First-principles data

Ba4P2O(110) [Cmce, orthorhombic], film thickness 13.0 Å by r2SCAN meta-GGA → surface energy 0.6 J/m^2
V6IrGe (vanadium iridium germanide) [Pm-3, cubic], neutral vanadium-on-Ge antisite, 32-atom cell, chemical potentials of the pure elements by rev-vdW-DF2 (remark: doubtful: it includes the strain energy of another functional's geometry) → energy of formation 0.7 eV
wurtzite ZnO [P63mc], Se substituting for O, 1 in 24 by SCAN+rVV10 (remark: doubtful: it includes the strain energy of another functional's geometry) → substitution energy E_sub 3.0 eV
spinel GeCu2O4, Se on the O site, 1 out of 16 by r2SCAN meta-GGA → net spin magnetization integrated over the cell 0.000 Bohr magnetons, largest local magnetic moment (spin contribution) 0.675 Bohr magnetons